Computed values

r²SCAN predicts that Fe3PtN [Pm-3m] has a magnetic moment of 1.8 μ_B/atom. In experiments on it, the saturation moment per atom is 1.58 μB (fcc). r2SCAN+rVV10 gives L12 CrPd₃ (+2.25% [110]/[001] shear strain) (remark: not the ground state) a magnetic moment of 0.8 μ_B/atom. HISS gives Nd₃SiN [Pm-3m, cubic] (remark: doubtful: the cells may be in different spin or electronic states, so their differences needn't come from the stated change) a magnetic moment of 2.0 μ_B/atom. MS-PBEl gives CoNi₃ [R-3m, rhombohedral] a magnetic moment of 1.0 μ_B/atom. As measured, Co0.25Ni0.75 (alloy, fcc, Fm-3m) has a saturation moment per atom of 0.876 μB (298 K). r2SCAN+SOC gives CeScSi [I4/mmm, tetragonal] (-1% isotropic strain within the (001) plane) a magnetic moment of 0.6 μ_B/atom. LDA gives Na₂MnSnS₄ [I-4, tetragonal] (+3% isotropic strain within the (001) plane) a magnetic moment of 0.0 μ_B/atom. rMS-RPBEl predicts that HfMnFe₆Al₄ [C2/m, monoclinic] has a magnetic moment of 0.4 μ_B/atom. PBEsol gives NbCo₅ [P-62m, hexagonal] a magnetic moment of 0.7 μ_B/atom. PBEsol predicts that cubic ferroferric oxide (ε_[001] = -1.5%, uniaxial) has a magnetic moment of 0.9 μ_B/atom. Experiment gives unstrained Fe3O4 (magnetite, Fd-3m) a saturation moment per atom of 0.586 μB (0 K). PBEsol+SOC gives V3In [Pm-3n] (on the lattice of Ta3In) a magnetic moment of 0.5 μ_B/atom. LDA predicts that ε-tricobalt nitride (ε_[0001] = -0.75%, uniaxial) has a magnetic moment of 0.6 μ_B/atom. PBEsol predicts that Mn₅Pt [Cmmm, orthorhombic] (remark: doubtful) has a magnetic moment of 0.2 μ_B/atom. r²SCAN gives Mn₃Al [Fm-3m, cubic] (remark: not the ground state; doubtful) a magnetic moment of 1.6 μ_B/atom. LDA predicts that MnCoNiTl [F-43m, cubic] (using the MnCoNiSn cell parameters) has a magnetic moment of 1.1 μ_B/atom. BEEF-vdW predicts that VPtTe₄ [P-3m1, trigonal] has a magnetic moment of 0.3 μ_B/atom. TM predicts that strontium nickelate [Pm-3m, cubic] (remark: doubtful) has a magnetic moment of 0.2 μ_B/atom.